First-principles data

Task: estimate the r²SCAN+rVV10 result for Nb4AsSe (Pmma).
Answer: bulk modulus 97 GPa

Task: estimate the r²SCAN+rVV10 result for Sr2CaGeI2 (C2/m).
Answer: bulk modulus 24 GPa

Task: estimate the r²SCAN+U result for Ca14Ti13H2O39 (Pm).
Answer: bulk modulus 154 GPa

Q: What does r2SCAN meta-GGA give for BeAl2C2 (P-3m1)?
A: The bulk modulus is 178 GPa.

Q: What does r2SCAN meta-GGA give for In6RuSi2O8 (Fm-3m)?
A: The bulk modulus is 117 GPa.

Task: estimate the r²SCAN+U result for MnTi4SnO12 (Cmmm).
Answer: bulk modulus 227 GPa

Task: estimate the r2SCAN meta-GGA result for Gd3Lu4ScH8O8 (P-4m2).
Answer: bulk modulus 139 GPa

Q: What does r2SCAN meta-GGA give for AcAsS (P21/m)?
A: The bulk modulus is 67 GPa.

Task: estimate the r2SCAN meta-GGA result for Pd11Ag24Te (P1).
Answer: bulk modulus 122 GPa

Q: What does r²SCAN+rVV10 give for FeB-type ThSi?
A: The bulk modulus is 101 GPa.

Task: estimate the r2SCAN meta-GGA result for CoV3O9 (C2/c).
Answer: bulk modulus 53 GPa

Task: estimate the DFT (PBEsol) result for ScW3B4 (Amm2).
Answer: bulk modulus 299 GPa